| Crystal | Space group | Case | Theory | Theoretical band gap [eV] | measured |
|---|---|---|---|---|---|
| Hg<sub>2</sub>Te<sub>2</sub>Se<sub>3</sub>S | No. 8 | +1.5% equibiaxial strain in (001) | HSE06+D3(BJ) | 0.84 | - |
| NbMoS<sub>2</sub>Se<sub>2</sub> | No. 187 | - | GGA-PBEsol | 0.00 | - |
| GeSi<sub>2</sub> | No. 164 | -1.5% equibiaxial strain in (0001) | HSE | 1.00 | - |
| Zr3N4 | R-3m | -1.6% biaxial strain in the (0001) plane | DD-RSH-CAM | 1.80 | unstrained Zr3N4 (phase not stated): band gap 2.2 eV (approximate value) |
| AgHg2TlSe2S2 | Cm | - | HISS | 0.37 | - |
| Li5AgCu4 | Cmmm | -0.75% uniaxial strain along [100] | HSE12 | 0.00 | - |
| Sr<sub>2</sub>MgAg | No. 160 | - | HSE | 0.00 | - |
| HfSnO<sub>4</sub> | No. 15 | - | DD-r2SCANH | 5.85 | - |
| MgPbSSe | No. 187 | - | HSE | 1.16 | - |
| InGaAsBi | No. 115 | - | PBEsol+D3 | 0.00 | - |
| Sn<sub>4</sub>PbGeS<sub>2</sub>Te<sub>4</sub> | No. 8 | - | GGA-PBEsol | 0.19 | - |
| Y<sub>3</sub>BiO<sub>2</sub>S<sub>4</sub> | No. 8 | - | HSE | 2.56 | - |
| ordered GaSb<sub>0.5</sub>As<sub>0.5</sub> | No. 8 | - | optB88-vdW | 0.00 | GaSb0.5As0.5 (alloy, F-43m): band gap 0.81 eV |
| Pb<sub>4</sub>SSe<sub>2</sub>Te | No. 12 | - | HSE | 0.89 | - |
| Cd<sub>4</sub>RhCu | No. 97 | - | GGA-PBEsol | 0.00 | - |
| Nb2RuCu | P4/mmm | - | r²SCAN | 0.00 | - |